Simulation summary

Calculations on CaAlSn in P63/mmc with DFT-r2SCAN yield an unscreened free-carrier plasma energy ħω_p of 1.84 eV, an unscreened plasma energy (minimum over polarisation directions) of 1.52 eV, a lowest plasmon energy ħω_pl of 12.96 eV, an interband absorption edge of 0.44 eV, an αs (opaque sample) of 49 % and a T_lum (film thickness 10 nm) of 15 %.